Computed values

| Crystal | Space group | System | Theory | Remark | Surface energy σ [J/m^2] |
|---|---|---|---|---|---|
| Zr2PbC | P63/mmc | (11-20) surface, 8.4 Å film | PET-MAD-S 1.6 (machine-learned potential) | - | 1.9 |
| SnSi₃C | Imm2, no. 44 | (010) face, 3.8 Å thin film | r²SCAN+SOC | - | 1.1 |
| Nb₂BaO₆ | Pbam, no. 55 | (100) face, 12.1 Å thin film | DFT (PBEsol) | - | 0.7 |
| SnPt₈ | I4/mmm, no. 139 | (001) face, 5.9 Å thin film | HSE12s | doubtful: it includes the strain energy of another functional's geometry | 1.9 |
| Al₃InP₂Sb₂ | R3m, no. 160 | (112̄0) face, 4.2 Å thin film | PET-MAD-S 1.6 (machine-learned potential) | - | 0.5 |
| MgCa₂O₃ | P3̄m1, no. 164 | (112̄0) face, 8.1 Å thin film | rev-vdW-DF2 | doubtful: it includes the strain energy of another functional's geometry | 1.7 |
| GaNbO4 | I41md | (110) surface, 9.3 Å film | vdW-DF3-opt2 | doubtful: it includes the strain energy of another functional's geometry | 1.0 |
| GaCrAg₂F₈ | Cmmm, no. 65 | (010) face, 11.4 Å thin film | DFT (LDA) | doubtful: it includes the strain energy of another functional's geometry | 0.2 |
| ZrTe₂ | C2/m, no. 12 | (010) face, 7.7 Å thin film | optB88-vdW | doubtful: it includes the strain energy of another functional's geometry | 0.9 |
| FrPbCO3F | P-6m2 | (11-20) surface, 10.8 Å film | DFT (r2SCAN) | doubtful: the cells may differ in a second way, such as a distortion that only some of them made, so their differences needn't come from the stated change | 0.2 |
| Zr₂Te | C2/m, no. 12 | (100) face, 7.6 Å thin film | DFT (PBEsol) | - | 0.9 |
| CoLaC₂ | Amm2, no. 38 | (010) face, 11.3 Å thin film | BEEF-vdW | doubtful: it includes the strain energy of another functional's geometry | 1.7 |
| CsHSe | P2₁/m, no. 11 | (110) face, 10.8 Å thin film | DFT (LDA) | doubtful: it includes the strain energy of another functional's geometry | 0.1 |
| CaCu4Zn4 | I4/m | (101) surface, 7.6 Å film | rMS-RPBEl | doubtful: it includes the strain energy of another functional's geometry | 1.1 |
| SnRu₆Hf₅ | Immm, no. 71 | (001) face, 20.4 Å thin film | N12 | doubtful: it includes the strain energy of another functional's geometry | 2.7 |
| BaCa6 | R-3 | (11-20) surface, 8.2 Å film | optB86b-vdW | doubtful: it includes the strain energy of another functional's geometry | 0.6 |